DFT results

We ran r2SCAN+rVV10 on CuAlTe2 [Amm2] (remark: doubtful: it includes the strain energy of another functional's geometry) and found that its ΔEf is -0.1 eV per atom.

We ran rev-vdW-DF2 on SnHg3Se3Te [Pm] and found that its ΔEf is -0.1 eV per atom.

We ran PBE on Cs3NbAl2B3 [P-62m] and found that its ΔEf is 0.8 eV per atom.

We ran PBEsol on Mn3CoB4 [Pm] and found that its ΔEf is -0.5 eV per atom.

When SrCu4CTe [R3m] is calculated with AM05, the ΔEf is 0.2 eV per atom.

When SrMn4As6 [P-1] is calculated with PBE, the ΔEf is -0.2 eV per atom.

We ran PET-OMat-S (machine-learned potential) on RuRhAl2 [P4/mmm] and found that its ΔEf is -0.9 eV per atom.

When Ca2TiGeP4 [I-4] is calculated with PBEsol, the ΔEf is -0.6 eV per atom.

When ZrSiO4 (zircon, I41/amd) is measured, the formation enthalpy is -2023.8 kJ/mol, or -3.4959 eV/atom (298 K). We ran r2SCAN+rVV10 on ZrSiO4 [Cmmm] (remark: doubtful: it includes the strain energy of another functional's geometry) and found that its ΔEf is -3.2 eV per atom.

We ran LDA on TaWGe2Si2 [Amm2] (remark: doubtful: it includes the strain energy of another functional's geometry) and found that its ΔEf is -0.3 eV per atom.

When a sheet of MoWSe4 is calculated with optB86b-vdW, the ΔEf is -0.5 eV per atom.

When Mg2SSe [Ima2] is calculated with PET-OMAD-S+D3(BJ) (machine-learned potential), the ΔEf is -1.3 eV per atom.